## SiO2(101) (α-cristobalite, single SiOH: 4.9 nm⁻²), surface O atom (bonded to H and Si, and to Mg of the adsorbate; 0.1 Å above the adsorbate-free surface's top heavy atom) beside intact adsorbed Mg(EtCp)2, coverage 0.61 per nm²
PBEsol ΔSCF on r2SCAN+rVV10 geometries results
remark: its lab check passed, but had no case like this
O 1s core-level binding energy (CLBE, from the surface's pre-adsorption vacuum level, aligned to one measured peak): 538.59 eV
ΔBE(O 1s) vs. the substrate peak: 0.65 eV